Within r²SCAN on HSE06 geometries, the carbon-calcium pair (C_{O}–Ca_{Hf}) in m-hafnium oxide (charge -1, spin 1/2, on the O site with 3 Hf at a mean 2.08 Å, about C1 symmetry, nucleus: O with 3 Hf at 2.05 to 2.09 Å, 2.76 Å from the atom with the most spin) is found to have a ∫(ρ↑ − ρ↓) dV over the atom's Voronoi cell of 0.031 electrons.
Within HSE06 on r²SCAN geometries, a Ga atom (bonded to 5 O at 1.87 to 2.08 Å) in Ga2O3 with an amorphous structure (pristine, quenched model 8) (remark: such values missed their lab check; a learned potential made the glass) is found to have a quadrupole interaction constant C_Q of the ⁷¹Ga nucleus of 30.5 MHz.
A surface N atom (bonded to 5 Ti, and to Si of the adsorbate; 0.1 Å above the adsorbate-free surface's top heavy atom) beside intact adsorbed SiCl2 on clean TiN(100) (0.86 nm⁻² coverage) was studied in r²SCAN+rVV10, where its length of the shortest nitrogen–titanium bond equals 2.19 angstrom, its distance from N to its farthest bonded Ti neighbor equals 2.31 angstrom and its nitrogen–silicon bond distance to the adsorbate equals 1.80 angstrom.
Within RPBE, an ordinary Si-O bond near the interface of Al2O3 with Si(001) (0.0 Å into the Si from interface 1, the upper (001) face of Si against Al2O3, total charge 0, reaction: Si-O + HF → Si-F + H-O) (remark: one path at one site in one model; not checked against measurements) is found to have an EIS − E(site⁰) − E(HF, gas) of 0.08 eV, a relative energy of the transition state (zero: separated neutral site and HF gas molecule) of 2.26 eV and a final-state energy, EFS, with the bare neutral site and HF in the gas phase as the energy zero of 1.43 eV.
Within r²SCAN+rVV10, the reaction Si-O + HBr → Si-Br + H-O of one molecule with one Si-O bond in amorphous-phase Si4O5N2 (at one 1.64 Å bond picked for a low transition state and for a low product, with the attacked Si bonded to 3 O and 1 N, and the leaving O to 2 Si at an angle of 94° to the bond, with the molecule beside it, before it reacts) (remark: a learned potential made the glass) is found to have a Si···O separation of the attacked centre and the leaving atom of 1.64 angstrom, a distance between the attacked Si and the Br of the molecule of 3.99 angstrom, a distance between the Br of the molecule and the transferred H of 1.44 angstrom and an O(leaving)–H(transferred) distance of 3.92 angstrom.
Within r²SCAN, an N dangling bond (backed by two Ga and one Al) with added H near the interface of Si3N4 on the polar faces of Al0.25Ga0.75N (1.0 Å into the Al0.25Ga0.75N from interface 2, the N face, (000-1), of Al0.25Ga0.75N against Si3N4) (remark: one site in one model; this method missed its lab check) is found to have a N-H bond length, charge state 0 of 1.010 angstrom, a ν̃_harm(N-H), charge state 0 of 3544 cm^-1, a N-H stretch wavenumber with anharmonic correction, charge 0 of 3389 cm^-1, a harmonic ω(N-D) at charge state 0 of 2590 cm^-1 and a N-D stretch frequency including anharmonicity, defect charge 0 of 2506 cm^-1.
SiMe3Cl adsorbed on bare α-Al2O3(1-102) (coverage 0.82 per nm², reacted: split into SiC3H9 (on O) and Cl (on Al), 1 Si-Cl bond opened) was studied in HSE06-D3//r²SCAN+rVV10 (remark: not checked against measurements; other products may be lower), where its reactive chemisorption energy, gas-phase reference (negative = exothermic) equals -1.80 eV.
Within r²SCAN, lanthanum diffusion by exchange with a vacancy in tungsten (space group #229) (W-site substitutional–vacancy pair, vacancy also on the W site) (remark: not checked against measurements) is found to have a migration energy for three-dimensional diffusion of 3.07 eV and an energy of the highest solute–vacancy exchange transition state above the lowest-energy solute–vacancy pair of 3.07 eV.
the saddle point for the gas-phase WBr5 + HI → WBr4I + HBr protonolysis reaction (via the spin-doublet route) was studied in ωB97X-D3(BJ), where its length of the forming H–Br bond equals 1.77 angstrom and its Mayer bond order between the bond-forming H and Br atoms equals 0.38.
Within RPBE, a Sn monomer at a close-packed step on Ni(100) (remark: the same calculation in r2SCAN+rVV10 missed its lab check on metal adatoms) is found to have an adatom adsorption energy at the lower step edge, referenced to the isolated atom (negative if bound) of -4.320 eV.
Within rev-vdW-DF2, the band of the symmetric N-H stretch of weakly hydrogen-bonded NH2 bonded to Si (one mode per cell) at the reacting site after the step N-H* + Hf(NMe2)4 → N-Hf(NMe2)3* + HNMe2 on β-Si3N4(0001) functionalized with NH2 at 6.0/nm² and NH at 6.0/nm² (supercell cross-section 1.5 nm²) (remark: such values missed their lab check in r2SCAN+rVV10; the product may have lower forms) is found to have an ω_harm of 3397 cm^-1.
Within DD-PBE0 on HSE06 geometries, the silicon-zinc pair (Si_{As}–Zn_{Ga}) in zinc-blende gallium arsenide (charge -1, spin 1/2, about C3v symmetry, nucleus: Si with 3 Ga at 2.38 Å and 1 Zn at 2.55 Å, part of the defect and with the most spin) is found to have a ∫(ρ↑ − ρ↓) dV over the atom's Voronoi cell of 0.323 electrons.
an α-In2Se3-type monolayer of In2S2Se (S-In-Se-In-S from the bottom) (relaxed from a polar start, fourfold metal below and sixfold above) was studied in PBEsol (remark: not checked against measurements; another form is lower than the polar one), where its valence-band maximum (VBM) vs. vacuum above the slab equals -6.598 eV and its CB edge position vs. top vacuum level equals -5.850 eV.
the reaction (CH3)2NNH2* → N(CH3)2* + NH2* on Ir(111) precovered with 1.9 (MeCp) per nm² (cell cross-section 1.61 nm^2) was studied in RPBE//rev-vdW-DF2 (remark: the clean surface's cell may differ in width), where its change in apparent activation energy relative to the clean surface, both measured from the gas phase equals 0.89 eV.
A metal with a share of the trapped electrons at interstitial H (charge -1; with two electrons trapped on metals) in a-InGaZnO (In:Ga:Zn = 1:2:1) was studied in LAK ΔSCF on r²SCAN geometries (remark: not checked against measurements; a learned potential made the glass; some sites may ionize in a larger cell; most sites include a lasting rearrangement of the glass; most sites are probably less stable than at charge +1), where its Ga 2p binding energy shift scatter (1σ, 17 sites where the selected atom is Ga) equals 0.36 eV and its In 3d binding energy shift scatter (1σ, 27 sites where the selected atom is In) equals 0.32 eV.
Sn substituting for Si at the (131) twin boundary in C54 TiSi2 (1.37 solute atoms per nm², with a the shortest axis and c the longest) was studied in LAK + Landauer transport (remark: the same calculation in r2SCAN missed its lab check on pure metals' clean boundaries; may not be converged), where its added area-specific resistance vs. the undoped boundary equals -0.19 fΩ m², its specific resistance equals 1.72 fΩ m², its mean reflection coefficient for electrons equals 52.0 % and its Landauer conductance per unit area equals 0.3017 ×10¹⁵ S/m².